Simulation summary

[DD-r²SCAN] α-quartz GeO2, F_O–Y_Ge, most stable configuration of each charge state (remark: not checked against measurements): lowest eigenvalue of the elastic dipole tensor in charge state 0 (positive for lattice expansion) = 1.5 eV, P_2 (q = 0), elastic dipole tensor eigenvalue with P_1 ≤ P_2 ≤ P_3 (positive for expansion) = 5.4 eV, maximum eigenvalue of the elastic dipole tensor P_ij for q = 0 (positive = expansive) = 7.9 eV
[DFT (r2SCAN)] alpha-quartz SiO2 (P3221), P_Si–V_Si, most stable configuration of each charge state (remark: the supercell may bias an open shell's anisotropy; depends on the cell's size; not checked against measurements): lowest eigenvalue of the elastic dipole tensor in charge state 0 (positive for lattice expansion) = -24.5 eV, P_2 (q = 0), elastic dipole tensor eigenvalue with P_1 ≤ P_2 ≤ P_3 (positive for expansion) = 4.4 eV, maximum eigenvalue of the elastic dipole tensor P_ij for q = 0 (positive = expansive) = 12.9 eV
[hybrid DFT (HSE06)] Si, Pt_Si–Li_i, most stable configuration of each charge state (remark: the spin is unsure): lowest eigenvalue of the elastic dipole tensor in charge state 0 (positive for lattice expansion) = -3.9 eV, P_2 (q = 0), elastic dipole tensor eigenvalue with P_1 ≤ P_2 ≤ P_3 (positive for expansion) = 1.8 eV, maximum eigenvalue of the elastic dipole tensor P_ij for q = 0 (positive = expansive) = 9.7 eV
[DFT (r2SCAN)] GaN, Si_Ga–V_Ga, most stable configuration of each charge state (remark: the spin is unsure; not checked against measurements): lowest eigenvalue of the elastic dipole tensor in charge state 0 (positive for lattice expansion) = -6.5 eV, P_2 (q = 0), elastic dipole tensor eigenvalue with P_1 ≤ P_2 ≤ P_3 (positive for expansion) = -5.9 eV, maximum eigenvalue of the elastic dipole tensor P_ij for q = 0 (positive = expansive) = -0.4 eV
[hybrid DFT (HSE06)] MgO, Al_Mg–Li_Mg, most stable configuration of each charge state (remark: not checked against measurements): lowest eigenvalue of the elastic dipole tensor in charge state 0 (positive for lattice expansion) = -5.8 eV, P_2 (q = 0), elastic dipole tensor eigenvalue with P_1 ≤ P_2 ≤ P_3 (positive for expansion) = -4.7 eV, maximum eigenvalue of the elastic dipole tensor P_ij for q = 0 (positive = expansive) = -4.6 eV
[hybrid DFT (HSE06)] beta-Si3N4, B_Si–Ti_Si, most stable configuration of each charge state (remark: the supercell may bias an open shell's anisotropy; not checked against measurements): lowest eigenvalue of the elastic dipole tensor in charge state 0 (positive for lattice expansion) = -3.7 eV, P_2 (q = 0), elastic dipole tensor eigenvalue with P_1 ≤ P_2 ≤ P_3 (positive for expansion) = -2.9 eV, maximum eigenvalue of the elastic dipole tensor P_ij for q = 0 (positive = expansive) = 4.5 eV
[DD-r²SCAN] monoclinic HfO2, C_O–Nb_Hf, most stable configuration of each charge state (remark: the supercell may bias an open shell's anisotropy; not checked against measurements): lowest of the three principal elastic dipole components, charge -2, Fermi level pinned to the VBM (positive = lattice dilation) = 3.6 eV, elastic dipole P_mid (intermediate eigenvalue, positive for outward expansion of the crystal), charge -2, E_F = VBM = 7.1 eV, largest elastic dipole eigenvalue at charge -2, Fermi energy at the valence-band maximum (positive if the lattice expands) = 15.1 eV
[hybrid DFT (HSE06)] bixbyite In2O3 (Ia-3), interstitial vanadium (V, which isn't a vacancy), in the lowest form on its migration path (remark: the supercell may bias an open shell's anisotropy; not checked against measurements): lowest of the three principal elastic dipole components, charge +3, Fermi level pinned to the VBM (positive = lattice dilation) = 8.8 eV, elastic dipole P_mid (intermediate eigenvalue, positive for outward expansion of the crystal), charge +3, E_F = VBM = 10.8 eV, largest elastic dipole eigenvalue at charge +3, Fermi energy at the valence-band maximum (positive if the lattice expands) = 16.5 eV
[hybrid DFT (HSE06)] α-BeO, Hf_i, lowest-energy state along the hop path (remark: a rival form or path lies close; not checked against measurements): lowest of the three principal elastic dipole components, charge +2, Fermi level pinned to the VBM (positive = lattice dilation) = 30.0 eV, elastic dipole P_mid (intermediate eigenvalue, positive for outward expansion of the crystal), charge +2, E_F = VBM = 32.4 eV, largest elastic dipole eigenvalue at charge +2, Fermi energy at the valence-band maximum (positive if the lattice expands) = 43.0 eV
[DD-r²SCAN] CuAu-I ordered InGaAs2 (P-4m2), In on As's site, an ordered alloy, in its lowest form at each charge (remark: not checked against measurements): lowest eigenvalue of the elastic dipole tensor in charge state 0 (positive for lattice expansion) = -7.2 eV, P_2 (q = 0), elastic dipole tensor eigenvalue with P_1 ≤ P_2 ≤ P_3 (positive for expansion) = 9.2 eV, maximum eigenvalue of the elastic dipole tensor P_ij for q = 0 (positive = expansive) = 11.6 eV
[DD-r²SCAN] rutile SnO2 (P42/mnm), Au on Sn's site, in its lowest form at each charge (remark: the supercell may bias an open shell's anisotropy; not checked against measurements): lowest eigenvalue of the elastic dipole tensor in charge state 0 (positive for lattice expansion) = -4.4 eV, P_2 (q = 0), elastic dipole tensor eigenvalue with P_1 ≤ P_2 ≤ P_3 (positive for expansion) = -1.3 eV, maximum eigenvalue of the elastic dipole tensor P_ij for q = 0 (positive = expansive) = 6.3 eV
[hybrid DFT (HSE06)] cubic Sc2O3 (Ia-3), N on O's site next to Zr on Sc's site, in its lowest form at each charge (remark: the supercell may bias an open shell's anisotropy; not checked against measurements): lowest of the three principal elastic dipole components, charge +1, Fermi level pinned to the VBM (positive = lattice dilation) = 3.4 eV, elastic dipole P_mid (intermediate eigenvalue, positive for outward expansion of the crystal), charge +1, E_F = VBM = 4.5 eV, largest elastic dipole eigenvalue at charge +1, Fermi energy at the valence-band maximum (positive if the lattice expands) = 6.2 eV
[hybrid DFT (HSE06)] beta-Ga2O3 (C2/m), C_O–Fe_Ga, most stable configuration of each charge state (remark: the supercell may bias an open shell's anisotropy; not checked against measurements): lowest of the three principal elastic dipole components, charge +1, Fermi level pinned to the VBM (positive = lattice dilation) = -4.8 eV, elastic dipole P_mid (intermediate eigenvalue, positive for outward expansion of the crystal), charge +1, E_F = VBM = 10.2 eV, largest elastic dipole eigenvalue at charge +1, Fermi energy at the valence-band maximum (positive if the lattice expands) = 11.6 eV
[hybrid DFT (HSE06)] monoclinic ZrO2, Si_Zr–Si_Zr, most stable configuration of each charge state (remark: the supercell may bias an open shell's anisotropy; not checked against measurements): lowest of the three principal elastic dipole components, charge +1, Fermi level pinned to the VBM (positive = lattice dilation) = -24.6 eV, elastic dipole P_mid (intermediate eigenvalue, positive for outward expansion of the crystal), charge +1, E_F = VBM = -6.2 eV, largest elastic dipole eigenvalue at charge +1, Fermi energy at the valence-band maximum (positive if the lattice expands) = 1.2 eV
[DD-r²SCAN] HfZrO4 (Pc), Sc_Hf–V_O, alloy with ordered site occupancies, energetically preferred defect structure taken separately for each charge (remark: not checked against measurements): lowest of the three principal elastic dipole components, charge +1, Fermi level pinned to the VBM (positive = lattice dilation) = -5.3 eV, elastic dipole P_mid (intermediate eigenvalue, positive for outward expansion of the crystal), charge +1, E_F = VBM = 2.4 eV, largest elastic dipole eigenvalue at charge +1, Fermi energy at the valence-band maximum (positive if the lattice expands) = 4.6 eV
[DD-r²SCAN] 4H-SiC (P63mc), Si on C's site next to a vacancy of C, in its lowest form at each charge (remark: not checked against measurements): lowest eigenvalue of the elastic dipole tensor in charge state 0 (positive for lattice expansion) = 8.5 eV, P_2 (q = 0), elastic dipole tensor eigenvalue with P_1 ≤ P_2 ≤ P_3 (positive for expansion) = 9.8 eV, maximum eigenvalue of the elastic dipole tensor P_ij for q = 0 (positive = expansive) = 38.0 eV
[DFT (r2SCAN)] AlN, Hf_Al–N_i, most stable configuration of each charge state (remark: not checked against measurements): lowest eigenvalue of the elastic dipole tensor in charge state 0 (positive for lattice expansion) = 12.0 eV, P_2 (q = 0), elastic dipole tensor eigenvalue with P_1 ≤ P_2 ≤ P_3 (positive for expansion) = 28.1 eV, maximum eigenvalue of the elastic dipole tensor P_ij for q = 0 (positive = expansive) = 29.0 eV
[HSEsol] Cu2O (Pn-3m), Na_Cu–H_i, most stable configuration of each charge state (remark: the supercell may bias an open shell's anisotropy; not checked against measurements): lowest eigenvalue of the elastic dipole tensor in charge state 0 (positive for lattice expansion) = 5.7 eV, P_2 (q = 0), elastic dipole tensor eigenvalue with P_1 ≤ P_2 ≤ P_3 (positive for expansion) = 7.2 eV, maximum eigenvalue of the elastic dipole tensor P_ij for q = 0 (positive = expansive) = 9.1 eV
[DFT (PBEsol)] hcp Co, Au_Co–V_Co, lowest-energy state along the hop path (remark: a rival form or path lies close; the same calculation in RPBE missed its lab check): algebraically smallest eigenvalue of P_ij, the elastic dipole tensor (positive if the crystal expands) = 2.7 eV, P_2, elastic dipole tensor eigenvalue with P_1 ≤ P_2 ≤ P_3 (positive for expansion) = 5.3 eV, maximum eigenvalue of the elastic dipole tensor P_ij (positive = expansive) = 7.8 eV
[DD-r²SCAN] GaAs, Cr_Ga, most stable configuration of each charge state: lowest eigenvalue of the elastic dipole tensor in charge state 0 (positive for lattice expansion) = -1.9 eV, P_2 (q = 0), elastic dipole tensor eigenvalue with P_1 ≤ P_2 ≤ P_3 (positive for expansion) = -1.4 eV, maximum eigenvalue of the elastic dipole tensor P_ij for q = 0 (positive = expansive) = 4.9 eV
[DFT (r2SCAN)] TiN, vanadium replacing Ti neighboring the Ti vacancy, lowest-energy state along the hop path (remark: a rival form or path lies close; not checked against measurements): algebraically smallest eigenvalue of P_ij, the elastic dipole tensor (positive if the crystal expands) = -8.0 eV, P_2, elastic dipole tensor eigenvalue with P_1 ≤ P_2 ≤ P_3 (positive for expansion) = -7.0 eV, maximum eigenvalue of the elastic dipole tensor P_ij (positive = expansive) = -7.0 eV
[DD-r²SCAN] c-BAs, C_As–V_B, most stable configuration of each charge state (remark: not checked against measurements): lowest of the three principal elastic dipole components, charge -2, Fermi level pinned to the VBM (positive = lattice dilation) = -20.6 eV, elastic dipole P_mid (intermediate eigenvalue, positive for outward expansion of the crystal), charge -2, E_F = VBM = -9.9 eV, largest elastic dipole eigenvalue at charge -2, Fermi energy at the valence-band maximum (positive if the lattice expands) = -3.2 eV
[DFT (r2SCAN)] theta-Al2O3, Hf_Al–V_O, most stable configuration of each charge state (remark: not checked against measurements): lowest of the three principal elastic dipole components, charge +1, Fermi level pinned to the VBM (positive = lattice dilation) = 7.6 eV, elastic dipole P_mid (intermediate eigenvalue, positive for outward expansion of the crystal), charge +1, E_F = VBM = 9.5 eV, largest elastic dipole eigenvalue at charge +1, Fermi energy at the valence-band maximum (positive if the lattice expands) = 10.1 eV
[DD-r²SCAN] Ge, Au_Ge, most stable configuration of each charge state (remark: the spin is unsure): lowest of the three principal elastic dipole components, charge -1, Fermi level pinned to the VBM (positive = lattice dilation) = -6.2 eV, elastic dipole P_mid (intermediate eigenvalue, positive for outward expansion of the crystal), charge -1, E_F = VBM = 5.9 eV, largest elastic dipole eigenvalue at charge -1, Fermi energy at the valence-band maximum (positive if the lattice expands) = 5.9 eV
[DFT (r2SCAN)] rhombohedral LaAlO3, Li_i, lowest-energy state along the hop path (remark: rough, as the host's stress is far from linear; depends on the cell's size; not checked against measurements): lowest of the three principal elastic dipole components, charge +1, Fermi level pinned to the VBM (positive = lattice dilation) = 2.7 eV, elastic dipole P_mid (intermediate eigenvalue, positive for outward expansion of the crystal), charge +1, E_F = VBM = 5.7 eV, largest elastic dipole eigenvalue at charge +1, Fermi energy at the valence-band maximum (positive if the lattice expands) = 18.7 eV
[DD-r²SCAN] ZnTe, V_Zn–H_i, most stable configuration of each charge state (remark: not checked against measurements): lowest eigenvalue of the elastic dipole tensor in charge state 0 (positive for lattice expansion) = -4.5 eV, P_2 (q = 0), elastic dipole tensor eigenvalue with P_1 ≤ P_2 ≤ P_3 (positive for expansion) = -0.6 eV, maximum eigenvalue of the elastic dipole tensor P_ij for q = 0 (positive = expansive) = 0.1 eV
[hybrid DFT (HSE06)] Si2N2O (Cmc21), interstitial B, in the lowest form on its migration path (remark: a rival form or path lies close; not checked against measurements): lowest of the three principal elastic dipole components, charge +3, Fermi level pinned to the VBM (positive = lattice dilation) = -19.7 eV, elastic dipole P_mid (intermediate eigenvalue, positive for outward expansion of the crystal), charge +3, E_F = VBM = -1.9 eV, largest elastic dipole eigenvalue at charge +3, Fermi energy at the valence-band maximum (positive if the lattice expands) = 1.9 eV
[hybrid DFT (HSE06)] ZnO, N_O–S_O, most stable configuration of each charge state (remark: not checked against measurements): lowest of the three principal elastic dipole components, charge +1, Fermi level pinned to the VBM (positive = lattice dilation) = 5.8 eV, elastic dipole P_mid (intermediate eigenvalue, positive for outward expansion of the crystal), charge +1, E_F = VBM = 17.4 eV, largest elastic dipole eigenvalue at charge +1, Fermi energy at the valence-band maximum (positive if the lattice expands) = 18.7 eV
[DFT (PBEsol)] α-Ta, S_Ta (remark: this method missed its lab check): algebraically smallest eigenvalue of P_ij, the elastic dipole tensor (positive if the crystal expands) = -2.5 eV, P_2, elastic dipole tensor eigenvalue with P_1 ≤ P_2 ≤ P_3 (positive for expansion) = -2.5 eV, maximum eigenvalue of the elastic dipole tensor P_ij (positive = expansive) = -1.5 eV
[DFT (r2SCAN)] zircon-type ZrSiO4, P_Si–V_Si, most stable configuration of each charge state (remark: the supercell may bias an open shell's anisotropy; not checked against measurements): lowest eigenvalue of the elastic dipole tensor in charge state 0 (positive for lattice expansion) = 1.8 eV, P_2 (q = 0), elastic dipole tensor eigenvalue with P_1 ≤ P_2 ≤ P_3 (positive for expansion) = 2.6 eV, maximum eigenvalue of the elastic dipole tensor P_ij for q = 0 (positive = expansive) = 11.4 eV
[DFT (PBEsol)] fluorite CaF2, Mg_Ca–V_Ca, lowest-energy state along the hop path (remark: not checked against measurements): lowest of the three principal elastic dipole components, charge -2, Fermi level pinned to the VBM (positive = lattice dilation) = 3.3 eV, elastic dipole P_mid (intermediate eigenvalue, positive for outward expansion of the crystal), charge -2, E_F = VBM = 5.0 eV, largest elastic dipole eigenvalue at charge -2, Fermi energy at the valence-band maximum (positive if the lattice expands) = 6.8 eV
[DD-r²SCAN] GaP, Cd_Ga–O_P, most stable configuration of each charge state (remark: not checked against measurements): lowest of the three principal elastic dipole components, charge -2, Fermi level pinned to the VBM (positive = lattice dilation) = -8.2 eV, elastic dipole P_mid (intermediate eigenvalue, positive for outward expansion of the crystal), charge -2, E_F = VBM = -5.6 eV, largest elastic dipole eigenvalue at charge -2, Fermi energy at the valence-band maximum (positive if the lattice expands) = 6.0 eV